Simulation summary

According to DFT (r2SCAN), Sr on Hf's site next to Zr on Hf's site in monoclinic HfO2 (space group P21/c) (charge -2) (remark: such values missed their lab check, which had only other elements) has an initial-state Hf 4f binding-energy shift from the perfect crystal (one atom 2.7 Å from the defect's centre) of -0.52 eV.

According to DFT (r2SCAN), a Ga–La defect pair (Ga_Hf–La_Hf) in HZO (space group No. 7) (polar orthorhombic, layer-by-layer Hf/Zr ordering on (001), defect charge -2) (remark: such values missed their lab check, which had only other elements) has an initial-state Hf 4f binding-energy shift from the perfect crystal (one atom 4.0 Å from the defect's centre) of -0.46 eV and an initial-state Zr 3d binding-energy shift from the perfect crystal (one atom 4.8 Å from the defect's centre) of -0.52 eV.